When RhBaTeO₆ (P312) is calculated with WC, the density of states within about 0.2 eV of the Fermi level is 0.559 states/eV per atom, the spin polarisation near the Fermi level is -80.88 % and the largest spin moment on one atom is 0.547 μB.

When the (100) surface of Zn₃Ru (I4/mmm) (9.3 Å slab) is calculated with LDA, the density of states within about 0.2 eV of the Fermi level is 0.684 states/eV per atom.

When MnBiSe₃ (P2₁/m) is calculated with PBEsol, the density of states within about 0.2 eV of the Fermi level is 0.566 states/eV per atom, the spin polarisation near the Fermi level is -6.51 % and the largest spin moment on one atom is 2.929 μB.

When In₂Rh (I4/mcm) is calculated with r²SCAN, the density of states within about 0.2 eV of the Fermi level is 0.457 states/eV per atom.